Computed values

With TASK, we obtain for LiRh3 (Imm2) (remark: not checked against measurements) a ballistic conductance per area (across the (001) plane) of 1.06 ×10¹⁵ S/m², a ballistic conductance per area (across the (100) plane) of 1.40 ×10¹⁵ S/m², a ballistic conductance per area (across the (010) plane) of 0.793 ×10¹⁵ S/m², a ballistic conductance per area (across the (110) plane) of 1.39 ×10¹⁵ S/m², a ballistic conductance per area (across the (101) plane) of 1.33 ×10¹⁵ S/m² and a ballistic conductance per area (across the (011) plane) of 1.04 ×10¹⁵ S/m².
With LC-ωPBE-D3(BJ)/SMD//B3LYP-D4, we obtain for the aqueous cleavage of the In-O bond of [In(OH)3-OSi(OH)3]⁻ (a cluster model of a silicate of In) by H2O2 (keeping its O-O bond) (3 additional explicit H₂O, etchant at 1 mol L⁻¹, path starting with binding of the new group at the metal center) (remark: this method missed its lab check; includes the metal's uptake of water; the metal may hold too few waters; forms with a further bridge, which can be much lower, were left out) a Gibbs energy of the reactant complex relative to the separated reactants (25 °C) of -3.9 kJ/mol, a Gibbs energy of the first transition state relative to the separated reactants (In-O forms, 25 °C) of 2.7 kJ/mol, a Gibbs energy of the first intermediate relative to the separated reactants (with the bond whole and a new group other than water on the metal, 25 °C) of 2.5 kJ/mol, a Gibbs energy of the second transition state relative to the separated reactants (2 H transfers, 25 °C) of 20.7 kJ/mol and a Gibbs energy of the second intermediate relative to the separated reactants (with the bond whole and a new group other than water on the metal, 25 °C) of 23.1 kJ/mol.
With DD-PBE0 on HSE06 geometries, we obtain for the complex formed by O-site S and Hf-site Sr in monoclinic HfO2 (P21/c, #14) (charge -1, spin 1/2, on the O site with 3 Hf at a mean 2.08 Å, about C1 symmetry, nucleus: Hf with 6 O at 2.02 to 2.21 Å and 1 S at 2.49 Å, 2.49 Å from the atom with the most spin) (remark: this charge is never the stable one; the isotropic part lacks core polarization) an isotropic ¹⁷⁷Hf hyperfine coupling a of -11.9 MHz and an axial ¹⁷⁷Hf hyperfine coupling b (A∥ = a + 2b) of -0.65 MHz.
Calculations on a shorted capacitor of tetragonal (P4mm) PbZr0.5Ti0.5O3 (001) between Rh(001) electrodes (16 cation planes thick, ending in (Zr,Ti)O2 below and PbO above, ordered alloy, fcc Rh strained to fit the film, single domain, polarized toward the top interface) with r²SCAN+rVV10 (remark: not checked against measurements; the electrode is strained by up to 6.0%) yield an out-of-plane electric field in the film (negative if it opposes the polarization) of -0.8 MV/cm.
Calculations on the gas-phase protolysis GeCl4 + (CH3)2NNH2 → GeCl3NHN(CH3)2 + HCl with ωB97X-D3(BJ) yield a Ge-Cl distance (reacting bond in the first reactant) of 2.11 Å, a Ge-Cl Mayer bond order (reacting bond in the first reactant) of 1.12, a Hirshfeld charge on the Ge in the first reactant of 0.42 e, a H-N distance (reacting bond in the second reactant) of 1.01 Å and a H-N Mayer bond order (reacting bond in the second reactant) of 0.99.
With r²SCAN ΔSCF, we obtain for a Ga atom (neighbours O at 1.81, 1.82 and 1.82 Å; H at 1.74 Å; nearest metal Ga at 3.03 Å; 1.74 Å from the defect) at an O vacancy holding one H (charge +1; as H on metal; the missing O was bonded to 2 Ga and 1 Zn; nearest metals Ga at 1.9 Å, Ga at 2.0 Å, Zn at 2.6 Å, Zn at 3.0 Å and Zn at 3.4 Å) in gallium zinc oxide (amorphous, 1 Ga per 5 Zn) (remark: not checked against measurements; a learned potential made the glass; without the cell's charged background, about 0.2 eV higher per unit of positive charge) a core-level Ga 2p binding-energy shift (relative to its element's mean in the defect-free film) of 0.42 eV.
Calculations on the aqueous cleavage of the Zn-O bond of Zn(OH)(H2O)2-OZn(OH)(H2O)2 (a cluster model of an oxide of In, Ga, Zn or Sn, such as IGZO or ITO) by HF2⁻ with NH4⁺ (3 further explicit waters, etchant at 1 mol/L, its parts already together, an alternative to the lowest path found, a path on which the metal first binds the new group) with ωB97M-V/C-PCM//B3LYP-D4 (remark: this method missed its lab check; the metal has fewer neighbors than in many solids, so may react far more easily than its film; the metal may hold too few waters; ωB97M-V's barriers on metals are below measured ones; forms with a further bridge, which can be much lower, were left out) yield a Gibbs energy barrier at 25 °C (largest rise from the reactants or any minimum reached first) of 74.2 kJ/mol.
Calculations on the reaction Si-N + HCl → Si-Cl + H-N of one molecule with one Si-N bond in amorphous Si4O5N2 (at one 1.71 Å bond picked as typical, with the attacked Si bonded to 1 O and 3 N, and the leaving N to 3 Si at angles of 113° and 119° to the bond) with PBE0-D3(BJ) on r²SCAN+rVV10 geometries (remark: the same calculation in r2SCAN+rVV10 missed its lab check on reaction energies; a learned potential made the glass; the attacked bond doesn't fully break) yield a reaction energy (from the free gas and the empty glass, negative if favourable) of 1.09 eV.
Calculations on [Hf(C6H5O)(OH)3(H2O)2] in aqueous solution (octahedral, singlet, ligand bound by 1 phenolic O; ligand, in any protonation state: phenolate) with B3LYP-D4/C-PCM with 12 explicit outer waters yield a mean bond length from Hf to the ligand's phenolic O of 2.040 Å, a mean bond length from Hf to hydroxide of 2.046 Å, a mean bond length from Hf to water of 2.303 Å, a number of hydrogen bonds donated to the outer waters of 4 and a number of hydrogen bonds accepted from the outer waters of 5.
With HISS, we obtain for a near-interface oxygen vacancy in the Al2O3/In-terminated InAs(001) stack (1.1 Å into the amorphous Al2O3 from interface 2, the lower cation-terminated (001) face of InAs against Al2O3, at a site bonded to 2 Al + 1 In) (remark: one site in one model; one charge is only metastable; not converged with the cell's size; a lower structure may be missing; the same calculation in HSE06 missed its lab check) a transition level above valence band of InAs (+2/+1) of 1.22 eV and a transition level above valence band of InAs (+2/0) of 0.92 eV.
Calculations on Fe2 cluster adsorbed on clean TiC(100) (most stable structure located, not reacted with the substrate) with r²SCAN+rVV10 (remark: this method missed its lab check) yield a binding energy per atom against isolated adatoms (positive if bound) of 0.34 eV, an energy to detach one atom as an isolated adatom of 0.67 eV, an energy per atom relative to the bulk metal of 1.50 eV and a binding energy per atom against free atoms (positive if bound) of 3.38 eV.
With HSE06 hybrid DFT, we obtain for Al-site Co in wurtzite AlN (μ_tot(q = +1) = 5 μB, μ_tot(q = 0) = 4 μB) (remark: such barriers missed their lab check, and real ones can be far lower) a classical capture barrier from the configuration-coordinate curves (hole capture at charge 0) of 0.00 eV and a Marcus capture barrier (hole capture at charge 0) of 0.00 eV.
With harmonic transition-state theory on optB88-vdW//rev-vdW-DF2, we obtain for the surface reaction Al(CH3)2Cl* → Al(CH3)2* + Cl* on aluminum-terminated Al3Ta(110) precovered with 3.6 N(CH3)2/nm² (1.4 nm² surface supercell) (remark: the same calculation in rev-vdW-DF2 missed its lab check on clean surfaces' barriers; the layer rearranges into a higher form than its reference, and a lower one may exist; may be too fast, as any rise to the separated fragments isn't counted) a log10 of the forward rate constant in s⁻¹ (200 °C) of 8.2, a log10 of the forward rate constant in s⁻¹ (300 °C) of 9.2, a log10 of the forward rate constant in s⁻¹ (400 °C) of 9.9 and a log10 of the reaction probability per collision from the gas (300 °C, if the layer doesn't block it) of -4.7.
Calculations on the reaction Hf* + 4 F* + 3 Hacac(g) → Hf vacancy + HfF(acac)3(g) + 3 HF(g) at a top Hf atom (originally bonded to 6 F) on HfF4(-111) surface (surface unit cell of 1.78 nm²) with RPBE//r²SCAN+rVV10 (remark: r2SCAN+rVV10 missed its lab check on which materials etch) yield an overall reaction energy per atom removed of 2.14 eV.
With DFT (PBEsol), we obtain for Ru randomly substituted for Ni in NiSi (Pnma, #62) (Ni-site fraction 24%, overall site fraction 12.0/100) (remark: a cell changed shape, which a film might not allow) a shortest distance from Ru to the nearest Ru of 2.80 Å, a shortest distance from Ru to the nearest Ni of 2.71 Å, a shortest distance from Ru to the nearest Si of 2.28 Å, a shortest distance from Ni to the nearest Ni of 2.61 Å, a shortest distance from Ni to the nearest Si of 2.21 Å and a shortest distance from Si to the nearest Si of 2.55 Å.
Calculations on an In atom (with a share of the trapped electrons; neighbours O at 2.11, 2.12 and 2.23 Å; H at 1.80 Å; nearest metal In at 2.99 Å; 1.53 Å from the defect) at an O vacancy holding one H (charge -1; as H on metal; the missing O was bonded to 4 In; nearest metals In at 1.5 Å, In at 2.1 Å, In at 2.2 Å, In at 2.5 Å and Zn at 3.7 Å) in amorphous InGaZnO_x (In/Ga/Zn molar ratio 5/1/6) with r2SCAN meta-GGA (remark: not checked against measurements; a learned potential made the glass; it may ionize in a larger cell; metals trap two of the electrons, and in HSE06 such forms are almost never as stable as charge +1; without the cell's charged background, about 0.2 eV higher per unit of positive charge; with the core hole its sign may differ) yield an initial-state In 1s binding-energy shift (relative to its element's mean in the defect-free film) of 0.21 eV and an initial-state In 1s binding-energy shift (relative to the same atom without the defect) of 0.19 eV.
With HSE06 hybrid DFT, we obtain for the complex formed by La-site Ge and an O interstitial in hexagonal La2O3 (P-3m1, #164) (charge 0, spin 1/2, about C1 symmetry, nucleus: La with 8 O at 2.39 to 2.82 Å, 2.82 Å from the atom with the most spin, mean of 2 alike) (remark: this charge is never the stable one) a net spin on the atom (in its Voronoi cell) of -0.007 electrons, a net p spin on the atom (in its PAW sphere) of -0.001 electrons, a net d spin on the atom (in its PAW sphere) of -0.003 electrons and a net f spin on the atom (in its PAW sphere) of -0.001 electrons.
With RPBE on r²SCAN geometries, we obtain for the recoil ejection of SiBr3 from the surface of bare buckled-dimer Si(100)-p(2×2) + Br (8.5 nm⁻²) (SiBr3 recoiling as a unit along the outward normal, bound to the surface by 1 Si–Si bond, its Si initially 1.48 Å below the uppermost atom, 1.18 nm² supercell at 0 K) (remark: the same calculation in r2SCAN missed its lab check on differences between elements' cohesive energies) a frozen-atom removal energy (to take neutral SiBr3 far away with every atom frozen) of 1.49 eV.
With r²SCAN+rVV10 on r²SCAN geometries, we obtain for an extra Ni atom in amorphous ZnSnO3 (mean over cells' lowest sites) (remark: not checked against measurements; a learned potential made the glass; charge or spin leaves the guest in some cells; inside a band) a transition level above valence band (+3/+2) of -0.16 eV.
Calculations on the reaction Ir(EtCp)(cod)* → Ir(cyclo[C(CHCH3)CHCHCHCH])(cod)* + H* on Ir(211) precovered with 1.1 (EtCp) per nm² (1.82 nm² cell, cod: 1,5-cyclooctadiene) with harmonic transition-state theory on RPBE//rev-vdW-DF2 (remark: the layer rearranges into a higher form than its reference, and a lower one may exist; an adsorbate's ring lies on the surface, and has nearly left its metal; the search may have missed a lower arrangement of the layer; may be too fast, as any rise to the separated fragments isn't counted; the reactant is unbound in this method, so this means little) yield a log10 of the forward rate constant in s⁻¹ (200 °C) of 6.0, a log10 of the forward rate constant in s⁻¹ (300 °C) of 7.2 and a log10 of the forward rate constant in s⁻¹ (400 °C) of 8.1.
Calculations on the dissociation of adsorbed SiH2I2 into adsorbed SiH2I and adsorbed I on the Si-terminated (10-12) surface of NbSi2 precovered with 5.2 I per nm² (1.53 nm² surface supercell) with r²SCAN+rVV10//rev-vdW-DF2 (remark: the same calculation in rev-vdW-DF2 missed its lab check on clean surfaces' barriers; a lower path, on which other bonds change too, may exist) yield an energy of the transition state relative to the gas-phase reactant of 0.52 eV.
Calculations on CHOH on O-precovered Ru(0001) (9.8 O/nm²) (1.02 nm² surface supercell) with rev-vdW-DF2 yield a shortest bond from adsorbate C to surface Ru of 1.99 Å, a C-H bond length within the adsorbate of 1.10 Å, a C-O bond length within the adsorbate of 1.29 Å and a O-H bond length within the adsorbate of 1.01 Å.
With HSE06 on r²SCAN geometries, we obtain for a Ga atom (bonded to 5 O; 3.60 Å from the defect) at an O vacancy with one H 2.0 Å away (charge -1; as H on metal; the missing O was bonded to 2 Ga and 2 Zn; the metals nearest to the vacant site are Ga at 1.5 Å, Zn at 1.6 Å, Ga at 2.0 Å, Zn at 2.7 Å and Zn at 2.8 Å) in gallium zinc oxide (amorphous, 2 Ga per 1 Zn) (remark: such values missed their lab check; a learned potential made the glass; metals trap two of the electrons) a quadrupole coupling C_Q of ⁷¹Ga of -7.0 MHz.
Calculations on the complex formed by C-site Cl and C-site P in 4H-SiC (4H, q = 0, C site with 4 Si at 1.88–1.90 Å and C site with 4 Si at 1.89 Å) with r2SCAN meta-GGA (remark: such values missed their lab check) yield an initial-state C 1s binding-energy shift from the perfect crystal (mean over 2 atoms 3.5 Å from the defect's centre) of 0.42 eV, an initial-state C 1s binding-energy shift from the perfect crystal (mean over 2 atoms 4.1 Å from the defect's centre, the lower in value of 2 sorts there) of 0.14 eV, an initial-state C 1s binding-energy shift from the perfect crystal (mean over 2 atoms 4.1 Å from the defect's centre, the higher in value of 2 sorts there) of 0.39 eV and an initial-state C 1s binding-energy shift from the perfect crystal (mean over 2 atoms 4.5 Å from the defect's centre) of 0.36 eV.
Calculations on AlFI* → AlF* + I* on the Al-terminated NiAl(100) surface with r²SCAN+rVV10//rev-vdW-DF2 (remark: the same calculation in rev-vdW-DF2 missed its lab check; the saddle is mainly another motion than the bond's breaking) yield an activation barrier from the adsorbed reactant of 0.03 eV.
Calculations on a surface O atom (bonded to 3 Y, and to Zn of the adsorbate; 0.2 Å below the adsorbate-free surface's top heavy atom) beside the adsorbed product of the step O-H* + ZnEt2 → O-ZnEt* + C2H6 on hydroxylated bixbyite Y2O3(111), with 3.1 bridging OH per nm² (coverage 0.52 per nm²) with r²SCAN ΔSCF on r²SCAN+rVV10 geometries (remark: its lab check passed, but had no case like this; the product may have lower forms) yield a core-level O 1s binding energy (from the vacuum level of the adsorbate-free surface, calibrated to one measured line) of 533.50 eV, a core-level O 1s binding-energy shift (relative to the substrate's own line) of 0.61 eV, an initial-state part of the O 1s shift (relative to the substrate's own line) of 0.53 eV and a final-state (screening) part of the O 1s shift (relative to the substrate's own line) of 0.08 eV.
With r2SCAN meta-GGA, we obtain for a Ga atom (bonded to 6 O; to 5 O without the defect; 3.93 Å from the defect) at an O vacancy holding one H (charge +1; as H on metal; the missing O was bonded to 4 Ga; nearest metals Ga at 1.9 Å, Ga at 2.2 Å, Ga at 2.3 Å, Ga at 2.5 Å and Ga at 3.3 Å) in indium gallium oxide (amorphous, 1 In per 5 Ga) (remark: not checked against measurements; a learned potential made the glass; without the cell's charged background, about 0.2 eV higher per unit of positive charge; with the core hole its sign may differ) an initial-state Ga 1s binding-energy shift (relative to its element's mean in the defect-free film) of -0.35 eV and an initial-state Ga 1s binding-energy shift (relative to the same atom without the defect) of -0.23 eV.
Calculations on interstitial Li near the interface of amorphous HfO2 on amorphous In3GaZn2O8 (0.3 Å into the amorphous In3GaZn2O8 from interface 2, bonded to 4 O + 1 Zn at charge +1) with r2SCAN meta-GGA (remark: one site in one model; shallow levels aren't counted) yield a stable charge across the gap of amorphous In3GaZn2O8 of 1 e.
With r2SCAN meta-GGA, we obtain for interstitial H in amorphous In-Ga-Mg oxide (In:Ga:Mg = 1:1:1) (mean over sites) (remark: a learned potential made the glass; not checked against measurements; the RPA puts such levels lower in energy) a transition level below conduction band (+1/-1, counting only the hydride at -1) of -0.69 eV.
With r2SCAN meta-GGA, we obtain for Cu replacing Al at the coincidence interface of IrAl(110) with O-terminated α-quartz SiO2(0001) (substitutional at the most loosely packed Al site, 1.27 nm² per solute, 10:6 supercell matching, rotation 0°, in-plane strain in SiO2 of 1.4% and -0.6%) (remark: not checked against measurements; an idealized interface, with no sites tried inside the SiO2; the partner has distorted; the host has moments that may be an artifact) a segregation energy from a substitutional site in bulk IrAl (negative if bound) of 0.84 eV.
Calculations on F on N's site with added H near the interface of Si3N4 on the polar faces of GaN (6.1 Å into the GaN from interface 1, the Ga face, (0001), of GaN against Si3N4) with HSE06 hybrid DFT (remark: one site in one model; this method missed its lab check) yield an isotropic Ga-69 hyperfine coupling of the atom with the most spin (charge state +2) of 1952.1 MHz.
With DLPNO-CCSD(T)/CBS//B3LYP-D4 plus ωB97M-V/SMD solvation, we obtain for the Hf–N hydrolysis step in wet etching of surface-oxidized hafnium nitride by aqueous acid (H3O⁺ on the HfF3-NH2 cluster) (microsolvated by 3 additional H2O, c(etchant) = 1 mol/L, bond hydrolysis) (remark: this method missed its lab check; the change with temperature is unreliable; the metal has fewer neighbors than in many solids, so may react far more easily than its film; the metal may hold too few waters; ωB97M-V's barriers on metals are below measured ones) a log10 of the Eyring rate per bond in s⁻¹ (80 °C, 1 mol/L of etchant) of 5.8 and a log10 of the Eyring rate per bond in s⁻¹ (160 °C, 1 mol/L of etchant) of 7.2.